DFT results

| Crystal | Space group | Method | Result | expt. |
|---|---|---|---|---|
| post-perovskite NaIrO$_3$ | - | DFT (r2SCAN) | crystal density 7.84 g/cc; formation energy with respect to competing phases -11 meV atom⁻¹; atomisation energy per atom 4.53 eV per atom; DOS at E$_F$ 0.47 per eV per atom | - |
| (NO2F)(ClF5) | Cm | r2SCAN+rVV10 | crystal density 2.45 g/cc; formation energy with respect to competing phases 4 meV atom⁻¹; atomisation energy per atom 2.35 eV per atom | - |
| CaFe$_2$P$_2$ | No. 139 | DFT-PBEsol | crystal density 5.13 g/cc; DOS at E$_F$ 0.38 per eV per atom | - |
| ReO$_2$I$_2$ | No. 139 | DFT-PBE | crystal density 6.26 g/cc; formation energy with respect to competing phases 22 meV atom⁻¹; atomisation energy per atom 4.23 eV per atom; DOS at E$_F$ 0.83 per eV per atom | - |
| Na3PO4 | Pnma | DFT (r2SCAN) | crystal density 2.80 g/cc; formation energy with respect to competing phases 27 meV atom⁻¹; atomisation energy per atom 4.59 eV per atom | Na3PO4 (P-421c): cohesive energy = 3550.7 kJ/mol (enthalpy of atomisation at 298 K) |
| SrThBr$_6$ | No. 51 | r2SCAN+rVV10 | crystal density 5.57 g/cc; formation energy with respect to competing phases 32 meV atom⁻¹; atomisation energy per atom 4.26 eV per atom | - |
| hafnium molybdate | No. 126 | DFT (r2SCAN) | crystal density 5.06 g/cc; formation energy with respect to competing phases 21 meV atom⁻¹; atomisation energy per atom 6.20 eV per atom | - |
| SrPtH$_4$ | No. 71 | DFT (r2SCAN) | crystal density 6.44 g/cc; atomisation energy per atom 3.42 eV per atom | - |
| Ca$_4$Cu$_3$IrN$_4$ | No. 65 | DFT-PBEsol | crystal density 5.45 g/cc; DOS at E$_F$ 0.22 per eV per atom | - |
| AgZn$_2$InS$_4$ | No. 31 | DFT (r2SCAN) | crystal density 4.56 g/cc; formation energy with respect to competing phases 14 meV atom⁻¹; atomisation energy per atom 3.27 eV per atom | - |
| Pb$_3$BiCuSnTe$_6$ | No. 173 | DFT-PBEsol | crystal density 7.61 g/cc | - |
| Na$_2$PtI$_6$ | No. 162 | r2SCAN+rVV10 | crystal density 4.93 g/cc; atomisation energy per atom 2.61 eV per atom | - |